{"compound": "Cl/Si(100)-(2×1) (two Cl per dimer, one on each atom)", "system": "one impact of a neutral 15 eV Ar atom, incident along the normal, aimed at a point 0.1 Å from the highest Si atom, on a line that passes 0.75 Å from Cl 1.9 Å above the top and 0.10 Å from Si at the top, slab at 0 K, depths below the host's highest atom, negative above it", "method": "r2SCAN molecular dynamics", "remark": "one trajectory, not a mean", "kinetic energy of the slab (at 58 fs) [eV]": 9.75, "kinetic energy of the slab (at 99.9 fs) [eV]": 6.04, "kinetic energy of the slab (at 183.9 fs) [eV]": 3.99, "kinetic energy of the slab (at 267.9 fs) [eV]": 4.94, "kinetic energy of the slab (at 351.9 fs) [eV]": 4.04, "kinetic energy of the slab (at 435.9 fs) [eV]": 3.24}
{"compound": "clean W(100)", "system": "one impact of a neutral 15 eV He atom, normal incidence, impact parameters 0.46 Å to top-layer W and 1.80 Å to W at depth 1.5 Å, slab at 0 K, depth measured from the topmost host atom, positive inward", "method": "r2SCAN molecular dynamics", "remark": "one trajectory, not a mean", "kinetic energy of the slab (at 0.5 fs) [eV]": 0.00, "kinetic energy of the slab (at 2.9 fs) [eV]": 0.00, "kinetic energy of the slab (at 5.3 fs) [eV]": 0.00, "kinetic energy of the slab (at 7.8 fs) [eV]": 0.00, "kinetic energy of the slab (at 10.5 fs) [eV]": 0.18, "kinetic energy of the slab (at 11.9 fs) [eV]": 0.61}